Simulation summary

compound  space group  method  remark  result
ordered Ga0.8Al0.2P0.2As0.8  #160  r2SCAN  -  hole eff. mass (directional harmonic avg.) 0.176 m₀
NaLiRb2S2  C2  PBEsol  doubtful  hole eff. mass (directional harmonic avg.) 0.871 m₀
GaAl5As5Sb  #156  r2SCAN  -  hole eff. mass (directional harmonic avg.) 0.287 m₀
Rb3Cu2I5  #71  PBEsol  -  hole eff. mass (directional harmonic avg.) 0.868 m₀; maximum zone-centre phonon frequency ω_max of the modelled cell 171.8 1/cm
SnPtS2Se2  #12  MGGAC  -  hole eff. mass (directional harmonic avg.) 0.461 m₀
Lu2CN2O2  #194  HLE16  -  hole eff. mass (directional harmonic avg.) 3.632 m₀
NaLuSb2O6  R3  r2SCAN+D3(BJ)-ATM  -  hole eff. mass (directional harmonic avg.) 1.672 m₀
ordered Cs0.5K0.5Br  #166  BLYP+D3  -  hole eff. mass (directional harmonic avg.) 1.587 m₀; VRH shear modulus G 7.16 GPa; E_VRH 18.36 GPa; single-crystal elastic constant C11 21.67 GPa; single-crystal elastic constant C12 8.06 GPa
ordered Ba0.25Sr0.75ClF  #107  SG4  doubtful  hole eff. mass (directional harmonic avg.) 1.211 m₀
NH4At  #44  N12  -  hole eff. mass (directional harmonic avg.) 1.212 m₀; VRH shear modulus G 2.72 GPa; E_VRH 6.91 GPa; Poisson's ratio (Voigt–Reuss–Hill average) 0.269; speed of sound (longitudinal, polycrystalline) 1.573 km s⁻¹
CaSnTe2  #166  PBEsol  -  hole eff. mass (directional harmonic avg.) 0.226 m₀; VRH shear modulus G 24.56 GPa; E_VRH 61.89 GPa; single-crystal elastic constant C11 72.36 GPa; single-crystal elastic constant C12 20.90 GPa
Ba2AuP  R3m  r2SCAN  doubtful  hole eff. mass (directional harmonic avg.) 4.714 m₀
ordered Fr3SeI0.5Br0.5  #187  AM05  doubtful  hole eff. mass (directional harmonic avg.) 3.909 m₀
YAgS2  #164  LDA  -  hole eff. mass (directional harmonic avg.) 0.348 m₀; VRH shear modulus G 22.84 GPa; E_VRH 62.86 GPa; single-crystal elastic constant C11 133.2 GPa; single-crystal elastic constant C12 57.90 GPa
As4SeS3Br4  #8  SCAN  -  hole eff. mass (directional harmonic avg.) 1.757 m₀
ordered In0.25Al0.75As0.25Sb0.75  #38  PBEsol  -  hole eff. mass (directional harmonic avg.) 0.121 m₀; VRH shear modulus G 28.06 GPa; E_VRH 71.79 GPa; Poisson's ratio (Voigt–Reuss–Hill average) 0.279; Vickers hardness (empirical model) 4.237 GPa